Calculated properties

Crystal & Symmetry & Case & Method & Remark & Result & measured \\
\hline
Al9 Nb1 W1 Zr1 & Fmm2 & - & r2SCAN & doubtful & ρ(300 K) 41 μΩ-cm & - \\
Al4 As2 N1 P1 & P-42m & +1% biaxial strain in the (001) plane & r2SCAN & - & cell volume per atom 19 A^3/atom & - \\
Cd3 S1 Te4 Zn2 & R3m & - & PET-OMAD-S+D3(BJ) (machine-learned potential) & - & cell volume per atom 29 A^3/atom & - \\
Pd3 Se4 V1 & P-43m & - & mBEEF & - & DOS within ~0.2 eV of E$_{F}$ 1.019 states/eV per atom & - \\
In1 N1 Y2 Zr1 & P4/mmm & - & r2SCAN & - & DOS within ~0.2 eV of E$_{F}$ 0.589 states/eV per atom; polarization-averaged intraband plasma energy 3.766 eV; Drude plasma frequency for light polarized in the basal plane 3.885 eV; intraband plasma frequency ω$_{p}$ (E ∥ c) 3.515 eV; direction-averaged resistivity scaling figure of merit (ρ$_{0λ}$) 15.98 10⁻¹⁶ Ω m²; ρλ perpendicular to the c-axis 14.73 10⁻¹⁶ Ω m² & - \\
Ga3 Rh1 Y2 & Cm & - & PBEsol & - & cell volume per atom 19 A^3/atom & - \\
Al4 S1 Se2 Te1 & Pm & - & r2SCAN+D3(BJ) & - & computed minimum direct band gap 1.445 eV & - \\
r-BN & R3m & - & PBEsol on HSE06 bands with spin–orbit coupling & - & 300 K electron mobility averaged over x, y and z 258.4 cm²/Vs; electron mobility perpendicular to the c axis at 300 K 305.2 cm²/Vs; c-axis electron mobility at 300 K 164.7 cm²/Vs; mean electron mobility in the plane of strain at 300 K 305.2 cm²/Vs; μ$_{e}$,⊥(300 K) along the strain-plane normal 164.7 cm²/Vs; μ$_{h}$ (300 K, directional average) 147.5 cm²/Vs & BN (cubic, F-43m): electron mobility = 200 cm²/(V s) (300 K), hole mobility = 500 cm²/(V s) (300 K, p-type, acceptor concentration 5e18 cm-3); BN (zincblende, F-43m): electron mobility = 200 cm²/(V s) (n-type, highest achieved, donor density 6e16 cm-3) \\
F1 H1 La2 Se1 Te1 & Imm2 & - & optB86b-vdW & doubtful: it includes the strain energy of another functional's geometry & La$_{2}$TeSeH$_{2}$–La$_{2}$TeSeF$_{2}$ mixing energy (P-6m2 endmembers as reference) 5.083 meV atom⁻¹ & - \\
W2V2CN3 & Cmmm & - & PBEsol+DMFT & - & highest long-lived on-site d-electron moment in the paramagnetic (PM) phase 0.526 Bohr magnetons; maximum equal-time d-shell moment 1.845 Bohr magnetons; mass enhancement m*/m 1.452 & - \\
15R-SiC & - & +1.6% biaxial strain in the (11-20) plane & PBEsol & without LO-TO splitting & highest optical phonon frequency at Γ 890 cm⁻¹ & unstrained SiC (15R, R3m): highest zone-centre phonon = 965 cm⁻¹ (Raman) \\
K3 S1 Sc3 Se2 Te3 & Cm & - & PET-OMat-S (machine-learned potential) & - & cell volume per atom 29 A^3/atom & - \\
Cl6 Pb1 Pd1 & R-3m & - & r2SCAN & without LO-TO splitting & highest optical phonon frequency at Γ 321 cm⁻¹ & - \\
Cu1 F6 Ga1 Na2 & C2/m & on the lattice of Ag2CuGaF6 & HSE06 & - & computed minimum direct band gap 4.379 eV & - \\
Cl1 Lu1 Mo1 O4 & P-1 & - & HSE06 & - & computed minimum direct band gap 4.565 eV & - \\
Ge2 Ir1 Sr1 & R-3m & - & PET-OMAD-S (machine-learned potential) & - & VRH shear modulus G 28.38 GPa; Young's modulus (Voigt–Reuss–Hill average) 76.04 GPa; C11 160.8 GPa; C12 92.59 GPa; C13 40.00 GPa; C33 94.64 GPa & - \\
Ag1 Au2 Cu2 & C2/c & +0.75% biaxial strain in the (001) plane & PBEsol & without LO-TO splitting & highest optical phonon frequency at Γ 213 cm⁻¹ & - \\
Au4 Mn1 Sc1 & P4/mmm & - & PBEsol & - & net spin moment 0.6 Bohr magnetons per atom & - \\
Ag5 Au1 Ti2 & Cmmm & - & SevenNet-l3i5 (machine-learned potential) & - & Θ$_{D}$ (elastic) 241.9 K & - \\
Hf1 O6 W1 Zr1 & P312 & - & r2SCAN & - & C33 227.8 GPa; C44 79.65 GPa; Poisson's ratio (Hill) 0.378; longitudinal sound speed in the polycrystalline material 5.977 km s⁻¹; speed of sound (shear waves, polycrystal) 2.645 km s⁻¹; Θ$_{D}$ (elastic) 390.7 K & - \\
RbInO2 & R-3m & - & MACE-MPA-0 (machine-learned potential) & without LO-TO splitting & highest optical phonon frequency at Γ 425 cm⁻¹ & - \\
ordered GaP$_{0.125}$As$_{0.875}$ & R3m & - & PBEsol & - & ΔH$_{f}$ -0.3 eV per atom & - \\
Ga2 In1 Na1 S4 & I4/m & - & MS1 & - & ΔH$_{f}$ -0.7 eV per atom & - \\
Ta6AgPd3 & Amm2 & on the lattice of Ta6AgAu3 & PBEsol & without LO-TO splitting & highest optical phonon frequency at Γ 175 cm⁻¹ & - \\